First-principles data

MACE-MPA-0 (machine-learned potential) run on tetragonal CeFeCoGe2 (100) surface in #119, film thickness 8.0 Å finished: surface energy = 1.50 J/m2
PET-OMAD-S (machine-learned potential) run on monoclinic Ga2GeSiO7 (010) surface in #8, film thickness 8.1 Å finished: surface energy = 1.29 J/m2
DFT-PBE run on tetragonal CsZr2As2 (100) surface in #139, film thickness 4.5 Å (remark: doubtful: it includes the strain energy of another functional's geometry) finished: surface energy = 0.97 J/m2
PET-OMAD-S (machine-learned potential) run on B1 indium nitride (001) surface, film thickness 4.7 Å finished: surface energy = 0.82 J/m2